{"compound": "ZrMo2O6", "space_group": "Pnma", "method": "the learned potential PET-MAD, at its own relaxed structure and not DFT's", "V0 (MLIP-relaxed structure) [A^3/atom]": 10.93, "E_f (MLIP energies, MLIP-relaxed geometries) [eV/atom]": -2.534, "energy relative to competing phases from a machine-learning potential at its own optimized geometries [meV/atom]": 125}
{"compound": "LiCu3O4", "space_group": "C2/m", "method": "r2SCAN+U", "calculated energy band gap [eV]": 0.46}
{"compound": "Sb2TeO8", "space_group": "P21/c", "system": "no spin", "method": "r2SCAN", "volume per atom [A^3/atom]": 11.5}
{"compound": "Al3OF7", "space_group": "Pmn21", "method": "GW (G0W0 from r2SCAN)", "calculated energy band gap [eV]": 10.69}
{"compound": "CsMn4NCl6", "space_group": "Pm", "method": "r2SCAN+U+rVV10", "volume per atom [A^3/atom]": 24.5}
{"compound": "Rb2AgO(NO3)", "space_group": "P21", "method": "r2SCAN", "volume per atom [A^3/atom]": 18.8}
{"compound": "Ir10B3Sb3", "space_group": "P-1", "system": "no spin", "method": "r2SCAN+rVV10", "theoretical density [g/cm3]": 16.02, "cohesive energy Ec [eV/atom]": 6.55, "N(EF) [per eV per atom]": 0.472}
{"compound": "Ca3LaCo4N4", "space_group": "P-42m", "method": "r2SCAN", "formation energy [eV/atom]": -0.74}